Simulation summary

Calculations on a B atom (in BClHO; bonded to O and Cl, and to O of the surface) of the adsorbed product of the step O-BCl2* + H2O → O-BCl(OH)* + HCl (earlier: BCl3 binds at O-H and loses Cl as HCl) on amorphous InGaZnO4 with 6.9 OH groups/nm² (0.86 nm⁻² coverage) with r2SCAN+rVV10 (remark: one small patch, and a learned potential made the glass; the surface is metastable, as it has a lower form; the product may have lower forms) yield an interatomic distance between bonded B and O atoms of 1.36 Å, an interatomic distance between bonded B and Cl atoms of 1.83 Å, a B–O(surf) bond length of 1.33 Å and a height relative to the topmost heavy atom of the surface before adsorption of 0.2 Å.